Calculated properties

* the gas-phase dissociative ionization e⁻ + AlCl2Br → AlClBr + Cl⁺ + 2 e⁻: CCSD(T)//ωB97X-D3(BJ) (remark: not checked against measurements) thermochemical threshold energy at 0 K 17.83 eV
* dissociative electron ionisation of an isolated SeOBr molecule into SeO⁺, atomic bromine and 2 outgoing electrons: B2GP-PLYP-D3(BJ)//ωB97X-D3(BJ) (remark: not checked against measurements) thermochemical threshold energy at 0 K 11.57 eV
* gas-phase dissociative electron attachment e⁻ + Hf(OMe)4(AsH3) → Hf(OMe)4⁻ + AsH3: B2GP-PLYP-D3(BJ)//ωB97X-D3(BJ) (remark: not checked against measurements) thermochemical threshold energy at 0 K 0.99 eV
* the gas-phase dissociative ionization e⁻ + Sn(tBu)(NMe2)3 → Sn(tBu)(NMe2)2⁺ + NMe2 + 2 e⁻: PBE0-D3(BJ)//ωB97X-D3(BJ) (remark: not checked against measurements) thermochemical threshold energy at 0 K 8.22 eV
* dissociative electron ionisation of an isolated SCl2 molecule into SCl⁺, atomic chlorine and 2 outgoing electrons: CCSD(T)//ωB97X-D3(BJ) (remark: not checked against measurements) thermochemical threshold energy at 0 K 12.11 eV
* gas-phase dissociative electron attachment e⁻ + Al(OMe) → Al + OCH3⁻: B2GP-PLYP-D3(BJ)//ωB97X-D3(BJ) (remark: not checked against measurements) thermochemical threshold energy at 0 K 3.55 eV
* gas-phase ion-pair formation e⁻ + AlCl2(NHMe) → AlCl2⁻ + NHMe⁺ (rearranged) + e⁻: r2SCAN-D4//ωB97X-D3(BJ) (remark: not checked against measurements) thermochemical threshold energy at 0 K 8.08 eV
* gas-phase ion-pair formation e⁻ + Ga(OMe)2 → Ga(OMe)⁺ + OCH3⁻ + e⁻: B2GP-PLYP-D3(BJ)//ωB97X-D3(BJ) (remark: not checked against measurements) thermochemical threshold energy at 0 K 9.14 eV
* gas-phase dissociative electron attachment e⁻ + SnH(vinyl) → Sn(vinyl)⁻ + H: B2GP-PLYP-D3(BJ)//ωB97X-D3(BJ) (remark: not checked against measurements) thermochemical threshold energy at 0 K 1.54 eV
* the gas-phase dissociative ionization e⁻ + SiH2(SMe) → SiH2 + SMe⁺ + 2 e⁻: CCSD(T)//ωB97X-D3(BJ) (remark: not checked against measurements) thermochemical threshold energy at 0 K 11.90 eV
* capture of a free electron by vapor-phase Mo(CO)5(OH2) with dissociation to Mo(CO)4(OH2)⁻ + CO: r2SCAN-D4//ωB97X-D3(BJ) (remark: not checked against measurements) thermochemical threshold energy at 0 K 0.23 eV
* gas-phase dissociative ionization e⁻ + ZnEt(NEt2) → ZnEt⁺ + NEt2 + 2 e⁻: ωB97M-V//ωB97X-D3(BJ) (remark: not checked against measurements) thermochemical threshold energy at 0 K 9.99 eV